First-principles data

WC gives CsCl-type VRu (starting model isostructural with CsCl) an average DOS within approximately ±0.2 eV of the Fermi level of 1.673 states/eV per atom and a Fermi velocity averaged over the Fermi surface of 2.996 10⁵ m/s.